Computed values

According to r2SCAN ΔSCF on r2SCAN+rVV10 geometries, a C atom (bonded to 3 F and C) of intact adsorbed CF3COOH on bare (110) face of NiAl (coverage = 1.08/nm2) (remark: not checked against measurements) has a core-level C 1s binding-energy shift (relative to C bonded to 3 F and C in gaseous CF3COOH, after adding the adsorbate-free surface's work function) of -2.87 eV, an initial-state part of the C 1s shift (relative to C bonded to 3 F and C in gaseous CF3COOH, after adding the adsorbate-free surface's work function) of -0.47 eV and a final-state (screening) part of the C 1s shift (relative to C bonded to 3 F and C in gaseous CF3COOH, after adding the adsorbate-free surface's work function) of -2.40 eV.
According to r2SCAN ΔSCF on r2SCAN+rVV10 geometries, a C atom (in CH3O3S; bonded to 3 H and S) of the adsorbed product of the step OH* + MeSO3H → O3SMe* + H2O on hydroxylated w-ZnO(0001) with a bridging OH coverage of 5.6 nm⁻² (coverage = 0.92/nm2) (remark: not checked against measurements; the slab has an unscreened polarization field; the product may have lower forms) has a core-level C 1s binding-energy shift (relative to C bonded to 3 H and S in gaseous MeSO3H) of -2.09 eV, an initial-state part of the C 1s shift (relative to C bonded to 3 H and S in gaseous MeSO3H) of -0.86 eV and a final-state (screening) part of the C 1s shift (relative to C bonded to 3 H and S in gaseous MeSO3H) of -1.23 eV.
According to RPBE ΔSCF on r2SCAN+rVV10 geometries, a C atom (bonded to H, 2 C and Co; one of 5 alike) of intact adsorbed CoCp(CO)2 on Si-terminated bare CoSi2(111) surface (outermost trilayer Si-Co-Si) (coverage = 0.91/nm2) (remark: not checked against measurements; partly dissociated, with a bond stretched by over 18%) has a core-level C 1s binding-energy shift (relative to C bonded to H, 2 C and Co in gaseous CoCp(CO)2, after adding the adsorbate-free surface's work function) of -0.99 eV.
According to HSE06 ΔSCF on r2SCAN+rVV10 geometries, a C atom (bonded to 3 H and N; one of 2 alike) of intact adsorbed 1,3-dimethylimidazol-2-ylidene on (2×1)-reconstructed Si(100) surface with each dimer atom capped by one Cl (coverage = 0.85/nm2) (remark: not checked against measurements; a bond of the surface opens) has a core-level C 1s binding-energy shift (relative to C bonded to 3 H and N in gaseous IMe) of -0.34 eV.
At the r2SCAN ΔSCF on r2SCAN+rVV10 geometries level, a C atom (in C2H5; bonded to 3 H and C) of reacted ZnEt2 (split into C2H5Zn (on Ir) and C2H5 (on Ir)) on Ir(111), with a quarter layer of O in fcc hollows (2×2) (coverage 0.98 per nm²) (remark: not checked against measurements; other products may be lower) shows a core-level C 1s binding-energy shift (relative to C bonded to 3 H and C in gaseous ZnEt2, after adding the adsorbate-free surface's work function) of -1.35 eV, an initial-state part of the C 1s shift (relative to C bonded to 3 H and C in gaseous ZnEt2, after adding the adsorbate-free surface's work function) of 0.78 eV and a final-state (screening) part of the C 1s shift (relative to C bonded to 3 H and C in gaseous ZnEt2, after adding the adsorbate-free surface's work function) of -2.13 eV.
At the PBEsol ΔSCF on r2SCAN+rVV10 geometries level, a C atom (in CH3Ga; bonded to 3 H and Ga) of reacted GaMe3 (split into CH3Ga (on Ru) and 2 × CH3 (on Ru)) on Ru(0001) with a quarter monolayer of atomic oxygen adsorbed at hcp hollows in a (2×2) arrangement (coverage = 0.99/nm2) (remark: not checked against measurements; other products may be lower) shows a core-level C 1s binding-energy shift (relative to C bonded to 3 H and Ga in gaseous GaMe3, after adding the adsorbate-free surface's work function) of -0.62 eV.
At the HSE06 ΔSCF on r2SCAN+rVV10 geometries level, a C atom (bonded to 2 H, C and Al; C-C 1.54 Å, C-Al 2.00 Å) of intact adsorbed AlEt3 on clean m-HfO2(-111) (coverage = 0.76/nm2) (remark: not checked against measurements) shows a core-level C 1s binding-energy shift (relative to C bonded to 2 H, C and Al in gaseous AlEt3) of -0.77 eV.
According to HSE06 ΔSCF on r2SCAN+rVV10 geometries, a C atom (in a molecule with no bond to the surface; bonded to 3 H and C) of intact adsorbed EtOH on amorphous SiO2 surface with OH at an areal density of 4.1 nm⁻² (coverage = 0.69/nm2) (remark: not checked against measurements; one small patch, and a learned potential made the glass; the surface is metastable, as it has a lower form) has a core-level C 1s binding-energy shift (relative to C bonded to 3 H and C in gaseous EtOH) of -0.46 eV.
According to r2SCAN ΔSCF on HSE06 geometries, a C atom (bonded to 4 Si at 1.82 to 2.01 Å; 1.8 Å from the defect's centre; 1.2 Å into the 4H-SiC from the interface at the Si face (0001) of 4H-SiC) at a Si dangling bond (backed by three C) (charge +1; 1.1 Å into the 4H-SiC from the interface at the Si face (0001) of 4H-SiC) in a stack of nitrided 4H-SiC/SiO2 stack with (0001) and (000-1) interfaces (remark: atoms' shifts narrowly missed their lab check; one small model of the interface) has a core-level C 1s binding-energy shift (relative to the same atom without the defect) of 0.99 eV.
According to PBEsol ΔSCF on r2SCAN+rVV10 geometries, a C atom (bonded to 3 H and N; one of 2 alike) of intact adsorbed HNMe2 on amorphous InGaZnO4 surface with OH at an areal density of 6.9 nm⁻² (coverage = 0.86/nm2) (remark: not checked against measurements; one small patch, and a learned potential made the glass; the surface is metastable, as it has a lower form) has a core-level C 1s binding-energy shift (relative to C bonded to 3 H and N in gaseous HNMe2) of -0.55 eV.
According to RPBE ΔSCF on r2SCAN+rVV10 geometries, a C atom (in CO; bonded to O, and to 3 Cu of the surface) of the adsorbed product of the step Mo(CO)6 → Mo(CO)5* + CO* on clean Cu(111) surface (coverage = 1.14/nm2) (remark: not checked against measurements; the product may have lower forms) has a core-level C 1s binding-energy shift (relative to C bonded to O and Mo in gaseous hexacarbonylmolybdenum, after adding the adsorbate-free surface's work function) of -2.93 eV.
According to r2SCAN ΔSCF on r2SCAN+rVV10 geometries, a C atom (bonded to 3 H and N; one of 6 alike) of intact adsorbed Al(NMe2)3 on amorphous Al2O3 surface with OH at an areal density of 7.2 nm⁻² (coverage = 0.90/nm2) (remark: not checked against measurements; one small patch, and a learned potential made the glass; the surface is metastable, as it has a lower form; at best metastable, as a reacted form is lower; a bond of the surface opens) has a core-level C 1s binding-energy shift (relative to C bonded to 3 H and N in gaseous Al(NMe2)3) of -0.36 eV, an initial-state part of the C 1s shift (relative to C bonded to 3 H and N in gaseous Al(NMe2)3) of 0.34 eV and a final-state (screening) part of the C 1s shift (relative to C bonded to 3 H and N in gaseous Al(NMe2)3) of -0.70 eV.
At the r2SCAN ΔSCF on r2SCAN+rVV10 geometries level, a C atom (bonded to 3 H and C) of intact adsorbed BuSH on clean Mo(110) surface (coverage = 0.89/nm2) (remark: not checked against measurements; at best metastable, as a reacted form is lower; the hole is probably overscreened in this small cell) shows a core-level C 1s binding-energy shift (relative to C bonded to 3 H and C in gaseous BuSH, after adding the adsorbate-free surface's work function) of -0.98 eV and a final-state (screening) part of the C 1s shift (relative to C bonded to 3 H and C in gaseous BuSH, after adding the adsorbate-free surface's work function) of -1.67 eV.
According to r2SCAN ΔSCF on r2SCAN+rVV10 geometries, a C atom (bonded to F and 2 C, and to 2 Co of the surface) of intact adsorbed hexafluorobutadiene on clean Co(0001) surface (coverage = 1.19/nm2) (remark: not checked against measurements) has a core-level C 1s binding-energy shift (relative to C bonded to 2 C and F in gaseous C4F6, after adding the adsorbate-free surface's work function) of -2.75 eV, an initial-state part of the C 1s shift (relative to C bonded to 2 C and F in gaseous C4F6, after adding the adsorbate-free surface's work function) of 0.75 eV and a final-state (screening) part of the C 1s shift (relative to C bonded to 2 C and F in gaseous C4F6, after adding the adsorbate-free surface's work function) of -3.50 eV.
At the HSE06 ΔSCF on r2SCAN+rVV10 geometries level, a C atom (in C3H9AlNO; bonded to 3 H and C; one of 2 alike) of the adsorbed product of the step N-AlMe(OiPr)* + NH3 → N-Al(NH2)(OiPr)* + CH4 (earlier: AlMe2(OiPr) monomer binds at N-H and loses Me as CH4) on β-Si3N4 (0001) facet functionalized with NH2 at 6.0/nm² and NH at 6.0/nm² (coverage = 0.67/nm2) (remark: not checked against measurements; the product may have lower forms) shows a core-level C 1s binding-energy shift (relative to C bonded to 3 H and C in gaseous AlMe2(OiPr)) of -1.52 eV.
According to HSE06 ΔSCF on r2SCAN geometries, a substitutional boron atom in cubic diamond (C) (charge -1, atom: C with 3 C at 1.53 Å and 1 B at 1.58 Å, 1.6 Å from the defect) (remark: such values missed their lab check) has a core-level C 1s binding-energy shift (relative to the perfect crystal) of -2.25 eV.